First-principles data

According to ωB97X-D3(BJ), a ligand-transfer intermediate in the gas-phase reaction TaF<sub>5</sub> + Al(C<sub>2</sub>H<sub>5</sub>)<sub>3</sub> → Ta(C<sub>2</sub>H<sub>5</sub>)F<sub>4</sub> + Al(C<sub>2</sub>H<sub>5</sub>)<sub>2</sub>F (singlet, with both the reactant and the product bonds) has a relative entropy at 298 K and 1 bar (vs. separated reactants) of -192.8 J/(mol K) and a net charge of the first reactant fragment from Hirshfeld population analysis of -0.10 e.
According to ωB97X-D3(BJ), the product complex of the gas-phase silylation Mo((CH3)3CN)2(N(CH3)2)2 + Si2H6 → Mo((CH3)3CN)2(N(CH3)2)(SiH3) + SiH3N(CH3)2 (S = 0) has a relative entropy at 298 K and 1 bar (vs. separated reactants) of -229.0 J/(mol K), a N···Si separation in the additional bonding contact between the reactants of 2.01 angstrom, a MBO(N–Si) for the additional bond between reactants 1 and 2 of 0.56 and a net charge of the first reactant fragment from Hirshfeld population analysis of 0.27 e.
At the ωB97X-D3(BJ) level, the complex between the products WHCl<sub>4</sub> and SiCl(NH<sub>2</sub>)<sub>3</sub> of the gas-phase reaction of WCl<sub>5</sub> with SiH(NH<sub>2</sub>)<sub>3</sub> (doublet; second reactant: a molecular model of a hydride on nitride; surface modeled: silicon nitride) shows a relative entropy at 298 K and 1 bar (vs. separated reactants) of -175.7 J/(mol K), a W···N separation in the additional bonding contact between the reactants of 2.29 angstrom, a MBO(W–N) for the additional bond between reactants 1 and 2 of 0.47, a net charge of the first reactant fragment from Hirshfeld population analysis of -0.28 e and a N<sub>α</sub> − N<sub>β</sub> on the first reactant fragment of 0.99.
According to ωB97X-D3(BJ), the reactant complex of the gas-phase reaction HfCpCl3 + SiH(NH2)3 → HfHCl3 + Si(NH2)3(cyclo[CHCHCHCHCH]) (singlet; second reactant: a molecular model of a hydride on nitride; surface modeled: silicon nitride) has a relative entropy at 298 K and 1 bar (vs. separated reactants) of -209.8 J/(mol K), a Hf···Si separation in the additional bonding contact between the reactants of 2.98 angstrom, a MBO(Hf–Si) for the additional bond between reactants 1 and 2 of 0.24, a Hf···N separation in the additional bonding contact between the reactants of 2.36 angstrom, a MBO(Hf–N) for the additional bond between reactants 1 and 2 of 0.42 and a net charge of the first reactant fragment from Hirshfeld population analysis of -0.25 e.
According to ωB97X-D3(BJ), the initial complex formed by GaF<sub>3</sub> and SiH<sub>4</sub> en route to Ga(SiH<sub>3</sub>)F<sub>2</sub> and HF via gas-phase silylation (S = 0) has a relative entropy at 298 K and 1 bar (vs. separated reactants) of -107.0 J/(mol K), a Ga···H separation in the additional bonding contact between the reactants of 1.91 angstrom, a MBO(Ga–H) for the additional bond between reactants 1 and 2 of 0.21 and a net charge of the first reactant fragment from Hirshfeld population analysis of -0.20 e.
At the ωB97X-D3(BJ) level, the encounter complex in the gas-phase protolytic reaction of CuCl with N<sub>2</sub>H<sub>4</sub> yielding Cu(NH<sub>2</sub>NH) and HCl (S = 0) shows a relative entropy at 298 K and 1 bar (vs. separated reactants) of -135.5 J/(mol K) and a net charge of the first reactant fragment from Hirshfeld population analysis of -0.22 e.
At the ωB97X-D3(BJ) level, a ligand-transfer intermediate in the gas-phase reaction Ir(CH<sub>2</sub>CHCH<sub>2</sub>)(CO)<sub>3</sub> + AlH<sub>3</sub> → IrH(CO)<sub>3</sub> + AlH<sub>2</sub>(CH<sub>2</sub>CHCH<sub>2</sub>) (spin singlet, new bonds made and old ones not yet broken, off-path) shows a relative entropy at 298 K and 1 bar (vs. separated reactants) of -152.7 J/(mol K), an Ir···Al separation in the additional bonding contact between the reactants of 3.00 angstrom, a MBO(Ir–Al) for the additional bond between reactants 1 and 2 of 0.16 and a net charge of the first reactant fragment from Hirshfeld population analysis of 0.09 e.
At the ωB97X-D3(BJ) level, the reactant complex of the gas-phase oxidative addition Ru(CO)3 + H2O → RuH(OH)(CO)3 (singlet) shows a relative entropy at 298 K and 1 bar (vs. separated reactants) of -139.1 J/(mol K) and a net charge of the first reactant fragment from Hirshfeld population analysis of -0.21 e.
According to ωB97X-D3(BJ), the gas-phase Rh(CH<sub>2</sub>CHCH<sub>2</sub>)(CO)<sub>2</sub> + SiH<sub>4</sub> silylation product complex before separation into Rh(SiH<sub>3</sub>)(CO)<sub>2</sub> and CH<sub>3</sub>CHCH<sub>2</sub> (S = 0) has a relative entropy at 298 K and 1 bar (vs. separated reactants) of -112.5 J/(mol K), a d(C–Si) of the shorter extra bond linking the two reactants of 2.82 angstrom, a Mayer bond order of the shorter additional C-Si bond between the two reactants of 0.15, a C···Si separation in the longer of the additional bonds joining the reactants of 2.87 angstrom, a C-Si Mayer bond index for the longer of the additional bonds between the reactant fragments of 0.15 and a net charge of the first reactant fragment from Hirshfeld population analysis of 0.11 e.
At the ωB97X-D3(BJ) level, an intermediate in the gas-phase oxidative addition of SiH4 to PtCl2(CO) to give PtH(SiH3)Cl2(CO) (singlet state, old and new bonds both present) shows a relative entropy at 298 K and 1 bar (vs. separated reactants) of -129.6 J/(mol K) and a net charge of the first reactant fragment from Hirshfeld population analysis of -0.12 e.
According to ωB97X-D3(BJ), the product complex of the gas-phase ligand exchange SiH(N(CH3)2)3 + AlH3 → SiH2(N(CH3)2)2 + AlH2(N(CH3)2) (singlet) has a relative entropy at 298 K and 1 bar (vs. separated reactants) of -179.0 J/(mol K), a N···Al separation in the additional bonding contact between the reactants of 1.97 angstrom, a MBO(N–Al) for the additional bond between reactants 1 and 2 of 0.59 and a net charge of the first reactant fragment from Hirshfeld population analysis of 0.10 e.
At the ωB97X-D3(BJ) level, an intermediate of the gas-phase ligand exchange Pt(MeCp)(CH3)3 + AlH(CH3)2 → PtH(MeCp)(CH3)2 + Al(CH3)3 (singlet, with both the reactant and the product bonds) shows a relative entropy at 298 K and 1 bar (vs. separated reactants) of -195.4 J/(mol K), a Pt···Al separation in the additional bonding contact between the reactants of 2.50 angstrom, a MBO(Pt–Al) for the additional bond between reactants 1 and 2 of 0.35, a H···Al separation in the additional bonding contact between the reactants of 1.98 angstrom, a MBO(H–Al) for the additional bond between reactants 1 and 2 of 0.16 and a net charge of the first reactant fragment from Hirshfeld population analysis of 0.10 e.
According to ωB97X-D3(BJ), an intermediate of the gas-phase oxygen transfer WO3 + CO → WO2 + CO2 (singlet, with both the old and the new bonds) has a relative entropy at 298 K and 1 bar (vs. separated reactants) of -145.6 J/(mol K), a W···C separation in the additional bonding contact between the reactants of 2.08 angstrom, a MBO(W–C) for the additional bond between reactants 1 and 2 of 0.92, a W···O separation in the additional bonding contact between the reactants of 3.20 angstrom, a MBO(W–O) for the additional bond between reactants 1 and 2 of 0.14 and a net charge of the first reactant fragment from Hirshfeld population analysis of 0.02 e.
At the ωB97X-D3(BJ) level, the reactant complex of the gas-phase oxidative addition Ir(acac)(CO) + H2O → IrH(acac)(OH)(CO) (singlet; acac: acetylacetonate) shows a relative entropy at 298 K and 1 bar (vs. separated reactants) of -144.2 J/(mol K) and a net charge of the first reactant fragment from Hirshfeld population analysis of -0.24 e.
At the ωB97X-D3(BJ) level, a ligand-transfer intermediate in the gas-phase reaction WOCl<sub>4</sub> + Al(CH<sub>3</sub>)<sub>3</sub> → WO(CH<sub>3</sub>)Cl<sub>3</sub> + Al(CH<sub>3</sub>)<sub>2</sub>Cl (singlet, with both the reactant and the product bonds) shows a relative entropy at 298 K and 1 bar (vs. separated reactants) of -180.7 J/(mol K) and a net charge of the first reactant fragment from Hirshfeld population analysis of 0.12 e.
According to ωB97X-D3(BJ), the Ga(CH<sub>3</sub>)<sub>3</sub>···CH<sub>3</sub> pre-reaction complex for gas-phase abstraction leading to Ga(CH<sub>2</sub>)(CH<sub>3</sub>)<sub>2</sub> + CH<sub>4</sub> (spin multiplicity 2) has a relative entropy at 298 K and 1 bar (vs. separated reactants) of -123.8 J/(mol K), a Ga···C separation in the additional bonding contact between the reactants of 2.56 angstrom, a MBO(Ga–C) for the additional bond between reactants 1 and 2 of 0.28, a net charge of the first reactant fragment from Hirshfeld population analysis of -0.14 e and a N<sub>α</sub> − N<sub>β</sub> on the first reactant fragment of 0.16.
According to ωB97X-D3(BJ), a ligand-exchange intermediate for IrCl3(g) + Al(CH3)3(g) → Ir(CH3)Cl2(g) + Al(CH3)2Cl(g) (triplet, with both the old and the new bonds, off the path) has a relative entropy at 298 K and 1 bar (vs. separated reactants) of -178.4 J/(mol K), an Ir···Al separation in the additional bonding contact between the reactants of 2.70 angstrom, a MBO(Ir–Al) for the additional bond between reactants 1 and 2 of 0.24, a net charge of the first reactant fragment from Hirshfeld population analysis of -0.12 e and a N<sub>α</sub> − N<sub>β</sub> on the first reactant fragment of 1.91.
At the ωB97X-D3(BJ) level, the reactant complex (RC) of MoCl<sub>5</sub>(g) + Si(OCH<sub>3</sub>)(OSiH<sub>3</sub>)<sub>3</sub>(g) → Mo(OSi(OSiH<sub>3</sub>)<sub>3</sub>)Cl<sub>4</sub>(g) + CH<sub>3</sub>Cl(g) (doublet; second reactant: a molecular model of a methoxy group; surface modeled: silica) shows a relative entropy at 298 K and 1 bar (vs. separated reactants) of -224.0 J/(mol K), a net charge of the first reactant fragment from Hirshfeld population analysis of -0.01 e and a N<sub>α</sub> − N<sub>β</sub> on the first reactant fragment of 0.98.
At the ωB97X-D3(BJ) level, the reactant complex of the gas-phase reaction HfI4 + Si(NH2)(OSiH3)3 → Hf(NHSi(OSiH3)3)I3 + HI (singlet; second reactant: a molecular model of an amino group on oxide; surface modeled: silicon oxynitride) shows a relative entropy at 298 K and 1 bar (vs. separated reactants) of -238.9 J/(mol K), a Hf···O separation in the additional bonding contact between the reactants of 2.33 angstrom, a MBO(Hf–O) for the additional bond between reactants 1 and 2 of 0.29 and a net charge of the first reactant fragment from Hirshfeld population analysis of -0.21 e.
At the ωB97X-D3(BJ) level, the product complex of the gas-phase protolysis TaF5 + HI → TaF4I + HF (singlet) shows a relative entropy at 298 K and 1 bar (vs. separated reactants) of -125.4 J/(mol K) and a net charge of the first reactant fragment from Hirshfeld population analysis of -0.07 e.
According to ωB97X-D3(BJ), the reactant complex of the gas-phase abstraction Ru(CH2CHCHCH2)(PhEt) + Cl → Ru(cyclo[C(CHCH3)CHCHCHCHCH])(CH2CHCHCH2) + HCl (doublet; PhEt: ethylbenzene) has a relative entropy at 298 K and 1 bar (vs. separated reactants) of -96.0 J/(mol K), a Ru···Cl separation in the additional bonding contact between the reactants of 2.32 angstrom, a MBO(Ru–Cl) for the additional bond between reactants 1 and 2 of 0.78, a net charge of the first reactant fragment from Hirshfeld population analysis of 0.37 e and a N<sub>α</sub> − N<sub>β</sub> on the first reactant fragment of 0.94.
According to ωB97X-D3(BJ), the reactant complex of the gas-phase abstraction MoHCp(CO)3 + H → MoCp(CO)3 + H2 (doublet) has a relative entropy at 298 K and 1 bar (vs. separated reactants) of -59.8 J/(mol K), a net charge of the first reactant fragment from Hirshfeld population analysis of -0.02 e and a N<sub>α</sub> − N<sub>β</sub> on the first reactant fragment of 0.03.
According to ωB97X-D3(BJ), the reactant complex of the gas-phase reaction Hf(CH3)2Cp2 + Si(OH)(CH3)(OSiH3)2 → Hf(OSi(CH3)(OSiH3)2)(CH3)2Cp + CpH (singlet; second reactant: a molecular model of a silanol beside a methyl; surface modeled: a low-k organosilicate) has a relative entropy at 298 K and 1 bar (vs. separated reactants) of -195.7 J/(mol K) and a net charge of the first reactant fragment from Hirshfeld population analysis of 0.04 e.
At the ωB97X-D3(BJ) level, the product complex of the gas-phase reaction Al(CH3)3 + SiH(OSiH3)3 → AlH(CH3)2 + Si(CH3)(OSiH3)3 (singlet; second reactant: a molecular model of a hydride; surface modeled: silica) shows a relative entropy at 298 K and 1 bar (vs. separated reactants) of -187.0 J/(mol K), an Al···O separation in the additional bonding contact between the reactants of 1.99 angstrom, a MBO(Al–O) for the additional bond between reactants 1 and 2 of 0.42 and a net charge of the first reactant fragment from Hirshfeld population analysis of -0.05 e.